Simulation summary

formula & space group & method & result \\
\hline
Ca2ThH8 & Immm & r²SCAN & avg. Bader charge (Ca) 1.50 e; avg. Bader charge (Th) 2.23 e; avg. Bader charge (H) -0.65 e \\
orthorhombic Y$_4$AuGa$_3$ & No. 25 & r²SCAN & avg. Bader charge (Y) 1.63 e; avg. Bader charge (Au) -2.03 e; avg. Bader charge (Ga) -1.50 e \\
rhombohedral Nb$_3$CrFe$_8$ & No. 160 & r²SCAN & avg. Bader charge (Nb) 0.90 e; avg. Bader charge (Cr) 0.48 e; avg. Bader charge (Fe) -0.40 e \\
rhombohedral SrNi$_2$P & No. 166 & r²SCAN & avg. Bader charge (Sr) 1.32 e; avg. Bader charge (Ni) -0.25 e; avg. Bader charge (P) -0.83 e \\